rev-vdW-DF2 predicts that the reaction Si2Cl6* → 2 SiCl3* on Co/Si-terminated CoSi(100) precovered with 0.6 iPr-dad per nm² (1.56 nm² cell, iPr-dad: 1,4-diisopropyl-1,4-diazabutadiene) (remark: this method missed its lab check on clean surfaces' barriers; the saddle is mainly another motion than the bond's breaking; further bonds break past the saddle) has a transition-state energy relative to the gas-phase reactant of -1.44 eV.
r²SCAN gives a freestanding 1.17-nm-thick (101)-oriented thin film of Ta2Si (No. 140) (18 atomic planes, both surfaces ending in Ta 0.34 Å above the adjacent Si plane as cut) (remark: this method missed its lab check on elements' work functions) a Φ of 3.99 eV.
r²SCAN predicts that an In atom (bonded to 5 O; 3.82 Å from the defect) at an O vacancy holding one H (charge +1; as H on metal; the missing O was bonded to 2 In and 1 Ga; nearest metals In at 1.8 Å, In at 2.2 Å, Ga at 2.8 Å, In at 3.2 Å and In at 3.6 Å) in a-InGaZnO (In:Ga:Zn = 10:1:1) (remark: such values missed their lab check, which had only other elements; a learned potential made the glass) has a ¹¹⁵In quadrupolar coupling constant C_Q of -196 MHz and a quadrupolar asymmetry parameter ηQ of 0.81.
LAK on r2SCAN geometries predicts that an O atom (bonded to 4 Zn at 1.96 to 2.16 Å) in amorphous In-Zn-O with In:Zn = 1:5 (quenched structure 4, no defects) (remark: such values missed their lab check; a learned potential made the glass) has a C_Q(¹⁷O) of 2.11 MHz.
LAK on r2SCAN geometries predicts that an O atom (bonded to 2 In and 2 Ga at 1.86 to 2.32 Å) in amorphous In-Ga-O with In:Ga = 1:2 (quenched structure 5, no defects) (remark: such values missed their lab check; a learned potential made the glass) has a C_Q(¹⁷O) of 1.90 MHz.
r2SCAN with HSE06 band edges gives a Ti_Zn center in zincblende ZnS (No. 216) (remark: a further charge may be stable; this method missed its lab check) a max. stable charge state q of 2 e and a lowest stable charge state q of 0.00 e.
HISS predicts that a V_As–2F complex near the Al2O3/As-terminated In0.5Ga0.5As(001) interface (interface 1 (Al2O3 on the upper As-terminated In0.5Ga0.5As(001) face), 1.1 Å into the In0.5Ga0.5As) (remark: one site in one model; not checked against measurements) has a binding energy of 2 F relative to free atoms (positive = bound), in charge state +1 before and after of 11.26 eV, a binding energy of 2 F relative to free atoms (positive = bound), in charge state 0 before and after of 11.21 eV, a binding energy of 2 F relative to free atoms (positive = bound), in charge state -1 before and after of 11.64 eV, a binding energy relative to 2 free F atoms (positive if bound), Fermi level at the VBM of In0.5Ga0.5As of 10.48 eV, an energy released on binding 2 free F atoms, EF at mid-gap of In0.5Ga0.5As of 11.26 eV and a dissociation energy into 2 free F atoms, Fermi level at the CBM of In0.5Ga0.5As of 11.26 eV.
a collision-limit estimate on ωB97M-V//PBE0-D3(BJ) with Lindemann falloff predicts that the gas-phase reaction Ru(Me-amd)2(CO)2 → Ru(Me-amd)(CO)2 + Me-amd (Me-amd: N,N'-dimethylacetamidinate) (remark: not checked against measurements) has a log10 of an upper bound on the rate constant in s⁻¹ at 300 °C, in 100 Pa of N2 of -6.1.
optB86b-vdW on r2SCAN geometries predicts that a Li_Si center in IrSi (No. 62) (remark: not checked against measurements) has a solution energy of Li relative to bulk Li and bulk Si of 1.86 eV.
r2SCAN ΔSCF predicts that a S_P-N_P pair in zincblende InP (No. 216) (charge +1, atom: S with 4 In at 2.64 to 2.70 Å, part of the defect) (remark: such values missed their lab check, which had only other elements; one k-point can split like atoms by about 0.3 eV) has a S 2p BE shift referenced to the sulfur-on-phosphorus defect with charge +1 of -0.07 eV, an initial-state contribution to the S 2p core-level shift relative to substitutional S on the P site in charge state +1 of -0.05 eV and a S 2p XPS shift due to final-state effects (referenced to sulfur substituting for phosphorus in the +1 charge state) of -0.02 eV.
r2SCAN+rVV10 gives the reaction Ti(NMe2)4 → Ti(NMe2)3* + NMe2* (dissociative adsorption) on unpassivated Ir(111) surface (1.02 nm² surface cell) (remark: crowded by its periodic images; the saddle may be that of another motion) a Bader charge of reacting Ti (TS) of 1.93 e and a Bader charge of reacting N (TS) of -0.98 e.
r²SCAN predicts that an In vacancy near the interface of pseudomorphic In0.5Ga0.5As on InP(001) (2.2 Å into the In0.5Ga0.5As from interface 1, at a site bonded to 4 As) (remark: one site in one model; one charge is only metastable; the defect moves or rebonds away from this site; not converged with the cell's size; a broken-symmetry spin state; the same calculation in HSE06 missed its lab check) has an energy of the 0/-1 transition level relative to the valence-band edge of In0.5Ga0.5As of 0.22 eV.
HSE06 on r2SCAN geometries predicts that an O atom (bonded to 1 In and 3 Ga; 2.54 Å from the defect) at an O vacancy with one H 3.2 Å away (charge -1; as H on metal; the missing O was bonded to 3 In and 1 Ga; the metals nearest to the vacant site are Ga at 1.7 Å, In at 1.8 Å, In at 2.5 Å, Ga at 3.6 Å and Ga at 3.7 Å) in amorphous In-Ga-O with In:Ga = 1:1 (remark: such values missed their lab check; a learned potential made the glass; metals trap two of the electrons, and in HSE06 such forms are almost never as stable as charge +1) has a C_Q(¹⁷O) of -3.53 MHz.
r²SCAN predicts that Mg migration by the vacancy mechanism in Ni2Si (Pnma) (on Ni's site, paired with a vacancy of Ni, axes b < a < c) (remark: not checked against measurements) has a vacancy–solute binding energy, positive for attraction of 0.30 eV.
HSE06 gives an Ga3≡As• dangling bond near the HfO2/GaAs(110) interface (1.2 Å into the GaAs from interface 2, the lower (110) face of GaAs against HfO2, total charge 0, reaction: As• + NH3 → As-NH2 + H) (remark: one path at one site in one model; the released atom ends up bonded, not free; not checked against measurements) an energy change from the isolated neutral dangling bond and gaseous NH3 to the initial state of -0.13 eV, an ETS relative to neutral DB + NH3(g) of 2.15 eV and an energy change from the isolated neutral dangling bond and gaseous NH3 to the final state of 1.82 eV.
HSE06 predicts that a V_Mg-Na_Mg pair in periclase (MgO) (charge 0, spin 3/2, about Cs symmetry, nucleus: O with 4 Mg at 2.02 to 2.17 Å and 1 Na at 2.25 Å, with the most spin, mean of 2 alike) has a principal component of A(¹⁷O) with the smallest absolute value of 25.1 MHz, a principal component of A(¹⁷O) with the second-largest magnitude of 26.1 MHz, a ¹⁷O principal hyperfine coupling constant (largest in magnitude) of -92.3 MHz and a core spin-polarisation contribution to A_iso(¹⁷O) of 33.3 MHz.
LAK on r2SCAN geometries gives the 60 Ga atoms in amorphous In-Ga-O with In:Ga = 1:5 (quenched structure 8, no defects) (remark: such values missed their lab check; a learned potential made the glass) an overall mean magnitude of the ⁷¹Ga NMR quadrupolar coupling C_Q of 16.6 MHz, a mean absolute ⁷¹Ga C_Q of the 34 GaO4 sites of 18.1 MHz, a mean absolute ⁷¹Ga C_Q of the 23 GaO5 sites of 14.7 MHz and a mean absolute ⁷¹Ga C_Q of the 3 GaO6 sites of 15.1 MHz.
binary-encounter-Bethe (BEB) theory on G0W0 levels//ωB97X-D3(BJ) gives gaseous P(NMe2) (name: (dimethylamido)phosphorus) (remark: not checked against measurements) an electron energy at the peak of the ionisation cross section of 66 eV.
RPBE//rev-vdW-DF2 predicts that Si3H8* dissociation to SiH3SiH2* and SiH3* on the Si-terminated CoSi2(111) surface at a precoverage of 5.4 Co nm⁻² (surface cell area 1.12 nm²) (remark: not checked against measurements; a pose with a barely broken bond is lower; an adsorbed state may be short-lived; it may split as it lands) has a reaction energy E_rxn, non-interacting separate adsorbates of -2.24 eV.
binary-encounter-Bethe (BEB) theory on G0W0 levels//ωB97X-D3(BJ) gives gaseous F3NO (name: trifluoramine oxide) (remark: not checked against measurements) a total electron impact ionisation cross-section at 200 eV of 6.05 Å², a total electron impact ionisation cross-section at 500 eV of 4.06 Å² and a total electron impact ionisation cross-section at 1000 eV of 2.60 Å².
ωB97X-D3(BJ) gives gaseous CoCp(py)⁻ (doublet, anion of: (cyclopentadienyl)(pyridine)cobalt) a shortest Co–C bond length (central atom to ligand) of 2.157 Å, a maximum Co–C distance (central atom to ligand) of 2.217 Å, a d(Co–N) of 1.934 Å and a Cg–Co–N angle (Cg = Cp ring centroid) of 164 °.
r2SCAN+rVV10 predicts that a surface S atom (bonded to Ge, and to Hf of the adsorbate; accepting an H bond from S; 0.1 Å below the adsorbate-free surface's top heavy atom) beside the adsorbed product of the step S-H* + Hf(NMe2)4 → S-Hf(NMe2)3* + HNMe2 on Ge(100)-(2×1):H,SH with one of each on every dimer and all SH along the same edge of the row (adsorbed at a surface density of 0.78 × 10¹⁴ per cm²) (remark: the product may have lower forms) has a S-Ge bond distance of 2.22 Å, a surface–adsorbate S–Hf bond length of 2.51 Å and a H-to-acceptor distance in the hydrogen bond received from sulfur of 2.57 Å.
binary-encounter-Bethe (BEB) theory on Hartree-Fock orbitals with an ωB97M-V threshold predicts that gaseous NiCl (name: nickel monochloride) (remark: not checked against measurements; its ionization threshold is unsure; an electronic state is unsure) has a total electron impact ionisation cross-section at 10 eV of 0.0875 Å², a total electron impact ionisation cross-section at 12 eV of 0.575 Å² and a total electron impact ionisation cross-section at 15 eV of 1.64 Å².
HSE06 gives a Ti_i center in MgAl2O4 spinel (No. 227) (remark: a lower state may be missing; this method missed its lab check on levels) a PL FWHM (300 K, hole capture, initial charge +2) of 0.85 eV.
HSE06 gives a Ru_Zn center in wurtzite ZnO (No. 186) (total magnetic moment 0 μB for q = +2 and 1 μB for q = +1, metastable configuration at q = +1) (remark: a lower electronic state was found; such barriers missed their lab check, and real ones can be far lower) a ΔEb for hole capture, q = +1 (classical, from potential energy curves along the configuration coordinate) of 0.13 eV.
r²SCAN gives an O atom (bonded to 1 In and 3 Zn; 3.00 Å from the defect) at an O vacancy holding one H (charge -1; as H on metal; the missing O was bonded to 2 In and 2 Zn; nearest metals In at 2.0 Å, Zn at 2.0 Å, In at 2.1 Å, Zn at 2.3 Å and Ga at 3.4 Å) in a-InGaZnO (In:Ga:Zn = 2:1:2) (remark: not checked against measurements; a learned potential made the glass; it may ionize in a larger cell; metals trap two of the electrons, and in HSE06 such forms are almost never as stable as charge +1; without the cell's charged background, about 0.2 eV higher per unit of positive charge; with the core hole its sign may differ) an O 1s binding energy shift without final-state effects, relative to the O average in the defect-free film of -0.12 eV and a change in the atom's initial-state O 1s binding energy on introducing the defect of 0.01 eV.
HSE06 on r2SCAN geometries predicts that an O atom (bonded to 2 In and 2 Zn; 2.92 Å from the defect) at an O vacancy (charge +2; the missing O was bonded to 2 In and 2 Zn; nearest metals In at 2.2 Å, Zn at 2.3 Å, Zn at 2.5 Å, In at 2.7 Å and Zn at 2.9 Å) in amorphous In-Zn-O with In:Zn = 1:1 (remark: such values missed their lab check; a learned potential made the glass; includes a lasting rearrangement of the glass) has a C_Q(¹⁷O) of -2.18 MHz.
rev-vdW-DF2 gives inward O diffusion at Ru(10-11) (weakest-bound of 7 O adatoms per supercell (10.6 atoms/nm²), from its preferred subsurface site in the top 2.15 Å to its preferred site 2.15 to 4.3 Å below the surface, others still adsorbed) (remark: not checked against measurements; a host atom moved far off its site) an overall energy barrier without zero-point correction of 2.00 eV, a change in the energy barrier on including zero-point energy of 0 eV and an attempt frequency at 300 °C of 5.8e+12 s⁻¹.
rev-vdW-DF2 gives CH2OH* → HCHO* + H* on the Al-terminated Ni2Al3(10-11) surface (remark: not checked against measurements) a reaction energy E_rxn, non-interacting separate adsorbates of -0.86 eV.
DD-RSH-CAM predicts that a Na_i center in ordered AlSb0.75As0.25 (No. 215) (atomically ordered alloy) (remark: a lower state may be missing; this method missed its lab check) has a max. stable charge state q of 1 e and a lowest stable charge state q of 0.00 e.
r2SCAN+rVV10 gives one Ar atom in WO3 glass (remark: not checked against measurements; a learned potential made the glass; its cells are open ones, with large voids; in some cells one of the path's saddles is unconfirmed, so the barrier may be too low, or a lower path may be missing, or the top is approximate, as no saddle converged) a permeation energy barrier ΔE_perm (top of the easiest pathway through the glass, with the free gas as zero), median value for 3 cells of -0.11 eV and a gas permeation activation barrier with zero-point vibrational energy (free gas to the highest point on the easiest path through the amorphous matrix, median for 3 cells) of -0.10 eV.
ωB97M-V/SMD//B3LYP-D4 predicts that the first transition state in the aqueous oxidation of the Si-Si bond of SiF3-SiH2SiH3 (a cluster model of silicon) by peracetic acid (3 further explicit waters, etchant at 1 mol/L, multistep oxidation; at this point: Si-O forms and H transfer) has a Wiberg bond order between the central Si and the leaving Si of 0.91, an IAO charge on the central Si atom of 1.65 e, an IAO charge q(Si) of the leaving atom of 0.13 e and a Wiberg bond index of the forming Si–O bond of 0.28.